Simulation summary

[DFT-r2SCAN] 3R-silver nickelate: density ρ = 7.29 g/cm^3, energy above the lowest-energy combination of other phases = -61 meV atom⁻¹, cohesion energy = 4.11 eV atom⁻¹, electronic DOS g(E_F) = 0.41 per eV per atom